Formula, Space group, Theory, Calculated E_gap [eV]
zinc beryllium telluride ZnBe3Te4, "P-4m2, No. 115", HSE06, 2.65